Computed values

| Formula | System | Functional | Remark | Result |
|---|---|---|---|---|
| amorphous SiO2 with 4.1 OH per nm² | reaction O-H* + SiMe2Cl2 → O-SiMe2Cl* + HCl (first ligand exchange), 1.45 nm² cell | transition-state theory on HSE06-D3(BJ)//r²SCAN+rVV10 with a ωB97M-V cluster correction | r2SCAN+rVV10 missed its lab check on barriers; one patch of a glass that a learned potential made | log10 of the number of barrier crossings per second per free site from the gas at 1 Torr and 200 °C -5.5; log10 of the number of barrier crossings per second per free site from the gas at 1 Torr and 300 °C -4.4; log10 of the number of barrier crossings per second per free site from the gas at 1 Torr and 400 °C -3.7; decadic logarithm of the unimolecular rate constant (s⁻¹) for reaction of the adsorbed complex at 100 °C -7.1; decadic logarithm of the unimolecular rate constant (s⁻¹) for reaction of the adsorbed complex at 200 °C -3.2; decadic logarithm of the unimolecular rate constant (s⁻¹) for reaction of the adsorbed complex at 300 °C -0.6 |
| clean AlAs(110) | reaction Si2H6(g) → SiH3* + SiH3* (dissociative adsorption; SiH3 goes to the Al atom and SiH3 to the As atom) at two bonded surface atoms (bare Al and bare As), 1.36 nm² cell | transition-state theory on HSE06-D3(BJ)//r²SCAN+rVV10 | r2SCAN+rVV10 missed its lab check on barriers | log10 of the number of barrier crossings per second per free site from the gas at 1 Torr and 400 °C -1.3; log10 of the number of barrier crossings per second per free site from the gas at 1 Torr and 550 °C -0.7; log10 of the number of barrier crossings per second per free site from the gas at 1 Torr and 700 °C -0.2; decadic logarithm of the unimolecular rate constant (s⁻¹) for reaction of the adsorbed complex at 400 °C 2.8; decadic logarithm of the unimolecular rate constant (s⁻¹) for reaction of the adsorbed complex at 550 °C 4.6; decadic logarithm of the unimolecular rate constant (s⁻¹) for reaction of the adsorbed complex at 700 °C 5.8 |
| hydrogen-terminated silicon (110) with one Si-H bond per top-layer atom | etch step (*Si)SiF3 + HCl(g) → *SiH + SiClF3(g) (HCl breaking the last Si-Si back bond; once the site has reacted with 2 HF), 1.25 nm² surface cell | transition-state theory on rev-vdW-DF2//r²SCAN+rVV10 | r2SCAN+rVV10 missed its lab check on barriers; a lower path may exist | decadic logarithm of the barrier-crossing frequency per vacant site in s⁻¹ from the gas at 1 Torr and 25 °C -36.0; decadic logarithm of the barrier-crossing frequency per vacant site in s⁻¹ from the gas at 1 Torr and 250 °C -19.5; decadic logarithm of the barrier-crossing frequency per vacant site in s⁻¹ from the gas at 1 Torr and 600 °C -10.5; decadic logarithm of the barrier-crossing rate constant in s⁻¹ from the adsorbed state at 25 °C -29.7; decadic logarithm of the barrier-crossing rate constant in s⁻¹ from the adsorbed state at 250 °C -12.2 |
| fluorinated α-Al2O3(0001), with 10.2 F per nm² | ligand transfer F* + Zn(CH3)2 → CH3* + ZnF(CH3), which hands CH3 to a top Al atom (originally bonded to 2 O and 2 F), 1.37 nm² cell | transition-state theory on RPBE//r²SCAN+rVV10 | r2SCAN+rVV10 missed its lab check on barriers; the products lie above the transition state; the starting site has a lower form | common logarithm of the reaction frequency per free site in s⁻¹ at 150 °C, gas supplied at 1 Torr -4.8; common logarithm of the reaction frequency per free site in s⁻¹ at 250 °C, gas supplied at 1 Torr -3.7; common logarithm of the reaction frequency per free site in s⁻¹ at 350 °C, gas supplied at 1 Torr -3.0 |
| otherwise adsorbate-free InN(10-10) surface | reaction H2O(g) + H* → OH* + H2(g) (exchange with a surface group; the molecule's H atom bonds to the surface group's H atom, and the rest of the molecule stays on the surface) at a surface In atom, 1.61 nm² surface cell | transition-state theory on RPBE//r²SCAN+rVV10 | not checked against measurements | log10 of the number of barrier crossings per second per free site from the gas at 1 Torr, 400 °C -0.1; log10 of the number of barrier crossings per second per free site from the gas at 1 Torr, 550 °C 0.6; log10 of the number of barrier crossings per second per free site from the gas at 1 Torr, 700 °C 1.0; log k (base 10, s⁻¹) referenced to the adsorbed state, T = 400 °C 7.5; log k (base 10, s⁻¹) referenced to the adsorbed state, T = 550 °C 8.5; log k (base 10, s⁻¹) referenced to the adsorbed state, T = 700 °C 9.3 |
| β-Si3N4(10-10) with 4.5 NH2 and 4.5 NH per nm² | etch step (*N)3SiF + HF(g) → (*N)2SiF2 + *NH (HF breaking the Si-N back bond, with a neighbouring group of the surface as the proton's relay), 1.32 nm² cell | transition-state theory on HSE06-D3(BJ)//r²SCAN+rVV10 | r2SCAN+rVV10 missed its lab check on barriers | decadic logarithm of the barrier-crossing frequency per vacant site in s⁻¹ from the gas at 1 Torr and 250 °C -9.6; decadic logarithm of the barrier-crossing frequency per vacant site in s⁻¹ from the gas at 1 Torr and 600 °C -4.7; decadic logarithm of the barrier-crossing rate constant in s⁻¹ from the adsorbed state at 25 °C -23.7; decadic logarithm of the barrier-crossing rate constant in s⁻¹ from the adsorbed state at 250 °C -8.1; decadic logarithm of the barrier-crossing rate constant in s⁻¹ from the adsorbed state at 600 °C 0.2 |
| Ge(001)-(2×1):H | reaction SnH4(g) + H* → SnH3* + H2(g) (exchange with a surface group; the two bonds swap partners) at a surface Ge atom, 2.56 nm² surface cell | transition-state theory on HSE06-D3(BJ)//r²SCAN+rVV10 with a CCSD(T) cluster correction | not checked against measurements | log10 of the number of barrier crossings per second per free site from the gas at 1 Torr, 300 °C -12.6; log10 of the number of barrier crossings per second per free site from the gas at 1 Torr, 400 °C -10.3; log10 of the number of barrier crossings per second per free site from the gas at 1 Torr, 500 °C -8.5; log k (base 10, s⁻¹) referenced to the adsorbed state, T = 300 °C -5.7; log k (base 10, s⁻¹) referenced to the adsorbed state, T = 400 °C -3.1; log k (base 10, s⁻¹) referenced to the adsorbed state, T = 500 °C -1.1 |
| bare InAs(001)-β2(2×4) | reaction PH3(g) → PH2* + H* (dissociative adsorption; PH2 goes to the In atom and H to the As atom) at a threefold atom at the trench's edge and the dimer atom that it bears (bare In and bare As), 2.96 nm² surface cell | transition-state theory on HSE06-D3(BJ)//r²SCAN+rVV10 | r2SCAN+rVV10 missed its lab check on barriers | log10 of the number of barrier crossings per second per free site from the gas at 1 Torr, 400 °C -0.8; log10 of the number of barrier crossings per second per free site from the gas at 1 Torr, 550 °C -0.1; log10 of the number of barrier crossings per second per free site from the gas at 1 Torr, 700 °C 0.4; log k (base 10, s⁻¹) referenced to the adsorbed state, T = 400 °C 3.3; log k (base 10, s⁻¹) referenced to the adsorbed state, T = 550 °C 4.9; log k (base 10, s⁻¹) referenced to the adsorbed state, T = 700 °C 6.0 |
| H-terminated 3C-SiC(001)-(2×1) | reaction SiHCl(g) + H* → SiH2Cl* (insertion in a surface bond) at a surface Si atom, 1.52 nm² surface cell | transition-state theory on r²SCAN+rVV10 | not checked against measurements | log10 of the number of barrier crossings per second per free site from the gas at 1 Torr, 1100 °C 3.8; log10 of the number of barrier crossings per second per free site from the gas at 1 Torr, 1350 °C 3.6; log10 of the number of barrier crossings per second per free site from the gas at 1 Torr, 1600 °C 3.4; log k (base 10, s⁻¹) referenced to the adsorbed state, T = 1100 °C 12.3; log k (base 10, s⁻¹) referenced to the adsorbed state, T = 1350 °C 12.4; log k (base 10, s⁻¹) referenced to the adsorbed state, T = 1600 °C 12.4 |
| bare GaP(110) | etch step NF3(g) → F (on 1 Ga) + NF2 (on 1 P) (NF3 breaking its N-F bond), 1.25 nm² cell | transition-state theory on HSE06-D3(BJ)//r²SCAN+rVV10 | not checked against measurements | common logarithm of the reaction frequency per free site in s⁻¹ at 25 °C, gas supplied at 1 Torr -1.2; common logarithm of the reaction frequency per free site in s⁻¹ at 250 °C, gas supplied at 1 Torr 0.4; common logarithm of the reaction frequency per free site in s⁻¹ at 600 °C, gas supplied at 1 Torr 1.4; common logarithm of the elementary-step rate constant in s⁻¹ at 25 °C, referenced to the adsorbed state 6.7; common logarithm of the elementary-step rate constant in s⁻¹ at 250 °C, referenced to the adsorbed state 9.2 |
| bare Nb(110) | etch step CHF3(g) → CHF (on 4 Nb) + 2 F (each on 3 Nb) (CHF3 breaking its C-F bond), 1.23 nm² cell | transition-state theory on rev-vdW-DF2//r²SCAN+rVV10 | not checked against measurements | common logarithm of the reaction frequency per free site in s⁻¹ at 25 °C, gas supplied at 1 Torr -5.7; common logarithm of the reaction frequency per free site in s⁻¹ at 250 °C, gas supplied at 1 Torr -2.0; common logarithm of the reaction frequency per free site in s⁻¹ at 600 °C, gas supplied at 1 Torr 0.2; common logarithm of the elementary-step rate constant in s⁻¹ at 25 °C, referenced to the adsorbed state 2.9 |
| mixed-dimer (2×4) reconstruction of otherwise bare InP(001) | reaction H2(g) + Cl* → H* + HCl(g) (exchange with a surface group; the molecule's H atom bonds to the surface group's Cl atom, and the rest of the molecule stays on the surface) at a surface In atom, with an H-terminated P neighbour, 2.77 nm² supercell | transition-state theory on HSE06-D3(BJ)//r²SCAN+rVV10 | not checked against measurements | log10 of the number of barrier crossings per second per free site from the gas at 1 Torr, 400 °C -5.9; log10 of the number of barrier crossings per second per free site from the gas at 1 Torr, 550 °C -4.0; log10 of the number of barrier crossings per second per free site from the gas at 1 Torr, 700 °C -2.8 |
| otherwise clean AlN(10-10) | reaction H2(g) + C2H5* → H* + C2H6(g) (exchange with a surface group; the molecule's H atom bonds to the surface group's C atom, and the rest of the molecule stays on the surface) at a surface Al atom, a neighbouring N bears H, 1.23 nm² cell | transition-state theory on HSE06-D3(BJ)//r²SCAN+rVV10 | not checked against measurements | log10 of the number of barrier crossings per second per free site from the gas at 1 Torr, 1100 °C 1.1; log10 of the number of barrier crossings per second per free site from the gas at 1 Torr, 1350 °C 1.5; log10 of the number of barrier crossings per second per free site from the gas at 1 Torr, 1600 °C 1.8 |
| Ge(001)-(2×1):H surface, apart from the reacting sites | reaction Ge2H6(g) → GeH3* + GeH3* (dissociative adsorption; GeH3 goes to the Ge atom and GeH3 to the Sn atom) at neighbouring atoms of two dimers in one row (bare Ge and bare Sn), 2.56 nm² surface cell | transition-state theory on HSE06-D3(BJ)//r²SCAN+rVV10 with a ωB97M-V cluster correction | r2SCAN+rVV10 missed its lab check on barriers; a lower path may exist | log10 of the number of barrier crossings per second per free site from the gas at 1 Torr, 300 °C -4.1; log10 of the number of barrier crossings per second per free site from the gas at 1 Torr, 400 °C -3.3; log10 of the number of barrier crossings per second per free site from the gas at 1 Torr, 500 °C -2.7; log k (base 10, s⁻¹) referenced to the adsorbed state, T = 300 °C 1.8; log k (base 10, s⁻¹) referenced to the adsorbed state, T = 400 °C 3.3; log k (base 10, s⁻¹) referenced to the adsorbed state, T = 500 °C 4.4 |
| sixfold-coordinated site on the α-AlF₃ (01-12) surface | ligand transfer F* + SiHCl(CH3)2 → H* + SiFCl(CH3)2, which hands H to a top Al atom (originally bonded to 6 F), 1.92 nm² surface cell | transition-state theory on RPBE//r²SCAN+rVV10 | r2SCAN+rVV10 missed its lab check on barriers; a higher saddle may lie on the way; a lower path may exist; the barrier may be largely the molecule's release from another site | common logarithm of the reaction frequency per free site in s⁻¹ at 150 °C, gas supplied at 1 Torr -12.0; common logarithm of the reaction frequency per free site in s⁻¹ at 250 °C, gas supplied at 1 Torr -9.8; common logarithm of the reaction frequency per free site in s⁻¹ at 350 °C, gas supplied at 1 Torr -8.3 |
| hydroxylated rutile SnO₂(110) at terminal and bridging OH coverages of 4.7 and 4.7 per nm² | reaction O-InMe(dmp)* + H2O → O-In(OH)(dmp)* + CH4 (co-reactant's ligand exchange; following O-H* + InMe2(dmp) → O-InMe(dmp)* + CH4; the grafted In is bonded to two OH of the surface; dmp = 3-dimethylaminopropyl), 1.29 nm² surface cell | transition-state theory on HSE06-D3(BJ)//r²SCAN+rVV10 | r2SCAN+rVV10 missed its lab check on barriers; a higher saddle may lie on the way; a lower path may exist; sensitive to the slab's thickness | log10 of the number of barrier crossings per second per free site from the gas at 1 Torr, 100 °C -10.2; log10 of the number of barrier crossings per second per free site from the gas at 1 Torr, 200 °C -7.6; log10 of the number of barrier crossings per second per free site from the gas at 1 Torr, 300 °C -5.9; log10 of the number of barrier crossings per second per free site from the gas at 1 Torr, 400 °C -4.7; log k (base 10, s⁻¹) referenced to the adsorbed state, T = 100 °C -8.1; log k (base 10, s⁻¹) referenced to the adsorbed state, T = 200 °C -3.7 |
| amorphous InGaZnO₄ with 6.9 OH groups per square nanometer | reaction O-HfCl3* + H2O → O-HfCl2(OH)* + HCl (co-reactant's ligand exchange; following O-H* + HfCl4 → O-HfCl3* + HCl; the grafted Hf is bonded to one O and one OH of the surface), 1.16 nm² surface cell | transition-state theory on RPBE//r²SCAN+rVV10 | r2SCAN+rVV10 missed its lab check on barriers; a higher saddle may lie on the way; one patch of a glass that a learned potential made; other bonds change too; the reference surface relaxed to a lower form; the saddle may be that of another motion; this method's largest rise lies between other states | log10 of the number of barrier crossings per second per free site from the gas at 1 Torr, 300 °C -0.9; log10 of the number of barrier crossings per second per free site from the gas at 1 Torr, 400 °C -0.2; log k (base 10, s⁻¹) referenced to the adsorbed state, T = 100 °C 1.0; log k (base 10, s⁻¹) referenced to the adsorbed state, T = 200 °C 3.8; log k (base 10, s⁻¹) referenced to the adsorbed state, T = 300 °C 5.6; log k (base 10, s⁻¹) referenced to the adsorbed state, T = 400 °C 6.8 |
| 2×1 dimer-reconstructed diamond(100) surface, one F per dimer atom | etch step H(g) → H (on its neighbour C), with the surface's C-C parted (the first reaction of H• near the C-C back bond of (*C)2(*CF)CF), 1.01 nm² surface cell | transition-state theory on RPBE//r²SCAN+rVV10 | r2SCAN+rVV10 missed its lab check on barriers; a higher saddle may lie on the way; another bond may react more easily; semilocal DFT tends to lower or remove radicals' barriers | common logarithm of the reaction frequency per free site in s⁻¹ at 25 °C, gas supplied at 1 Torr -25.9; common logarithm of the reaction frequency per free site in s⁻¹ at 250 °C, gas supplied at 1 Torr -12.8; common logarithm of the reaction frequency per free site in s⁻¹ at 600 °C, gas supplied at 1 Torr -5.8 |
| non-crystalline HfO₂ with 6.7 F atoms per square nanometre | ligand transfer F* + B(CH3)3 → CH3* + BF(CH3)2, which hands CH3 to a top Hf atom (originally bonded to 5 F and 1 O), 1.19 nm² surface cell | transition-state theory on HSE06-D3(BJ)//r²SCAN+rVV10 | r2SCAN+rVV10 missed its lab check on barriers; a lower path may exist; one patch of a glass that a learned potential made; the products lie above the transition state; the surface is metastable, as it has a lower form | common logarithm of the reaction frequency per free site in s⁻¹ at 150 °C, gas supplied at 1 Torr -5.6; common logarithm of the reaction frequency per free site in s⁻¹ at 250 °C, gas supplied at 1 Torr -4.6; common logarithm of the reaction frequency per free site in s⁻¹ at 350 °C, gas supplied at 1 Torr -3.8; common logarithm of the elementary-step rate constant in s⁻¹ at 150 °C, referenced to the adsorbed state 0.7; common logarithm of the elementary-step rate constant in s⁻¹ at 250 °C, referenced to the adsorbed state 3.1; common logarithm of the elementary-step rate constant in s⁻¹ at 350 °C, referenced to the adsorbed state 4.8 |
| clean GaAs (110) | reaction Bi(CH3)3(g) → Bi(CH3)2* + CH3* (dissociative adsorption; Bi(CH3)2 goes to the As atom and CH3 to the Ga atom) at two bonded surface atoms (bare Ga and bare As), 1.35 nm² surface cell | transition-state theory on HSE06-D3(BJ)//r²SCAN+rVV10 | r2SCAN+rVV10 missed its lab check on barriers | log10 of the number of barrier crossings per second per free site from the gas at 1 Torr, 400 °C -0.9; log10 of the number of barrier crossings per second per free site from the gas at 1 Torr, 550 °C -0.7; log10 of the number of barrier crossings per second per free site from the gas at 1 Torr, 700 °C -0.4; log k (base 10, s⁻¹) referenced to the adsorbed state, T = 400 °C 3.0; log k (base 10, s⁻¹) referenced to the adsorbed state, T = 550 °C 4.7; log k (base 10, s⁻¹) referenced to the adsorbed state, T = 700 °C 5.9 |
| bare (111) surface of cubic bixbyite Y₂O₃ | etch step *Y + *OH + HCl(g) → *Y-Cl + H2O(g) (HCl turning OH into H2O; once the site has reacted with 1 HCl), 1.94 nm² surface cell | transition-state theory on RPBE//r²SCAN+rVV10 | not checked against measurements | decadic logarithm of the barrier-crossing frequency per vacant site in s⁻¹ from the gas at 1 Torr and 25 °C -7.5; decadic logarithm of the barrier-crossing frequency per vacant site in s⁻¹ from the gas at 1 Torr and 250 °C -3.1; decadic logarithm of the barrier-crossing frequency per vacant site in s⁻¹ from the gas at 1 Torr and 600 °C -0.6 |